HSE06 on r2SCAN geometries run on InGaZnO4 quenched into the amorphous state at 270 K ps⁻¹, O atom (bonded to 1 Ga and 2 Zn; 3.02 Å from the defect) at interstitial H (charge +1; as a hydroxyl; nearest metals Zn at 2.4 Å, Zn at 2.5 Å, Ga at 2.6 Å, In at 2.8 Å and Zn at 2.8 Å) (remark: such values missed their lab check; a learned potential made the glass; includes a lasting rearrangement of the glass) finished: ¹⁷O QCC (C_Q) = 5.73 MHz